| compound | space group | functional | result |
|---|---|---|---|
| RaMn(CO3)F2 | P63/m | r2SCAN meta-GGA | net magnetization 0.00 μ_B/atom |
| TaV2Al3B3 | Cmcm | DFT (PBE) | formation energy -0.51 eV per atom |
| Cs2Li3GaO4 | Ibam | DFT (PBE) | formation energy -1.73 eV per atom |
| LuVOs2 | Pm-3m | r2SCAN meta-GGA | formation energy -0.26 eV per atom |